Calculated properties

compound  symmetry  method  remark  result
Fe2Mo3O12  P-1  HSE06 hybrid DFT  -  computed band gap 3.6 eV
C18H10N2S2  Pmn21  r²SCAN+rVV10 shifted to the HSE06 gap  -  static index of refraction (electronic only) 2.03; clamped-ion dielectric permittivity ε(∞) 4.13; 589 nm refractive index 2.15; Δn (long-wavelength limit) 0.440; birefringence (λ = 589 nm) 0.528; Abbe's number 10
LaNiP  P63/mmc  r2SCAN meta-GGA  -  partial DOS of La 5d states at EF per eV and La atom 0.73; partial DOS of La 4f states at EF per eV and La atom 0.057; partial DOS of Ni 3d states at EF per eV and Ni atom 0.33; partial DOS of P 3p states at EF per eV and P atom 0.20
Ti2V2Ir  I4/mmm  r2SCAN meta-GGA  -  Im ε_inter at ħω = 0.5 eV 77; Im ε_inter at ħω = 0.75 eV 61; Im ε_inter at ħω = 1 eV 48; Im ε_inter at ħω = 1.25 eV 42; Im ε_inter at ħω = 1.5 eV 35; Im ε_inter at ħω = 2 eV 27
Ce4AmN5  I4/mmm  r2SCAN meta-GGA  -  average imaginary part of the interband relative permittivity (800–2500 nm) 13
ZrWMoO8  P3m1  r²SCAN+rVV10  -  average Bader volume per Zr atom 10.1 Å³; average Bader volume per W atom 11.4 Å³; average Bader volume per Mo atom 10.9 Å³; average Bader volume per O atom 16.8 Å³
Fe5Rh4Pt  P4/mmm  r²SCAN+SOC  -  magnetocrystalline anisotropy constant -4.08 MJ/m³; MAE -0.69 meV per magnetic atom
Zr6CoP2  P-62m  r2SCAN meta-GGA  -  Im ε_inter at ħω = 0.5 eV 73; Im ε_inter at ħω = 0.75 eV 48; Im ε_inter at ħω = 1 eV 33; Im ε_inter at ħω = 1.25 eV 35; Im ε_inter at ħω = 1.5 eV 34; Im ε_inter at ħω = 2 eV 20
Ti2MnIr2AuGa2  Pmm2  r2SCAN meta-GGA  -  stiffness matrix element C44 69.4 GPa; stiffness matrix element C55 91.1 GPa; stiffness matrix element C66 110 GPa
Nd2Bi  I4/mmm  r²SCAN+rVV10  4f levels left out  computed band gap 0.0 eV
RbPb2YCl8  P2/m  r²SCAN+rVV10 shifted to the HSE06 gap  -  static index of refraction (electronic only) 1.84; clamped-ion dielectric permittivity ε(∞) 3.38; 589 nm refractive index 1.88; Δn (long-wavelength limit) 0.065; birefringence (λ = 589 nm) 0.071; Abbe's number 25
YMg3P3  P63/mmc  r2SCAN meta-GGA  -  m*_DOS (electrons) 1.7 m₀; effective density of states in the conduction band at 300 K 5.5e+19 per cm³; gap to the next-higher conduction band 0.00 eV; effective hole mass 0.70 m₀; density of states effective mass of holes 2.0 m₀; valence band effective density of states Nv at 300 K 7e+19 per cm³
La2RhPtGe4  Amm2  r2SCAN meta-GGA  -  ratio of absorption cross-section to particle volume for a small sphere suspended in water at wavelengths of 400 to 700 nm 18 μm²/μm³; ratio of absorption cross-section to particle volume for a small sphere suspended in water at wavelengths of 700 to 1350 nm 7.1 μm²/μm³
Ba3Cu2Ga3  C2/m  r2SCAN meta-GGA  -  ratio of absorption cross-section to particle volume for a small sphere suspended in water at wavelengths of 400 to 700 nm 32 μm²/μm³; ratio of absorption cross-section to particle volume for a small sphere suspended in water at wavelengths of 700 to 1350 nm 6.6 μm²/μm³
Gd2FeCoSi2  P-4m2  r2SCAN meta-GGA  -  per-atom electron population of the occupied Co(3d) states 7.9; centroid of the occupied Co 3d PDOS (EF = 0) -2.07 eV; per-atom electron population of the occupied Si(3p) states 3.0; centroid of the occupied Si 3p PDOS (EF = 0) -3.03 eV
RbCaBi  P4/nmm  r²SCAN+rVV10 shifted to the HSE06 gap  -  RI at 589 nm (polarization ⊥ c) 3.21; nc(589 nm) 3.41